First-principles data

Cu$_3$CTe in Pmmm, #47 / LDA / volume 14.5 Å3/atom
Fe$_4$Co in Fmmm, #69 / RPBE / N(E) within ~0.2 eV of E$_F$ 0.779 states/eV per atom / degree of spin polarisation around E$_F$ 9.55 % / maximum local spin moment 2.447 Bohr magnetons
MgZn$_4$O$_5$ in R3m, #160, (10$\bar{1}$0) biaxial strain, ε = -1% / MACE-MPA-0 (machine-learned potential) / E$_{strain}$ 1.454 meV per atom / average in-plane stress (tensile positive) -1.881 GPa
L10 PdFe, spin-paired calculation / LDA / N(E) within ~0.4 eV of E$_F$ 2.175 states/eV per atom
La$_2$AgCuSi$_2$ in P$\bar{6}$m2, #187, uniaxial [0001] strain of +0.8% / PBEsol / N(E) within ~0.2 eV of E$_F$ 0.667 states/eV per atom / E$_{strain}$ 0.388 meV per atom / σ (uniaxial, tension positive) 0.638 GPa
W$_7$Mo in P$\bar{4}$m2, #115, uniaxial [110] strain of -1% / PBEsol / volume 15.9 Å3/atom
Ba$_2$ZrSnO$_6$ in P4/mmm, #123, uniaxial [001] strain of -1.5% / PBEsol / volume 14.2 Å3/atom
GaAlNAs in Pmm2, #25, (001) biaxial strain, ε = +2.25% / r2SCAN+rVV10 / calculated E$_g$ 0.00 eV